ScNi31 (I4/mmm) was studied in r2SCAN meta-GGA, where its maximum on-site magnetic moment equals 0.83 μB, its spontaneous magnetization equals 0.72 T, its abs(P(E_F)) equals 74 % and its E(lowest non-FM order) − E(FM) equals 30 meV per magnetic atom.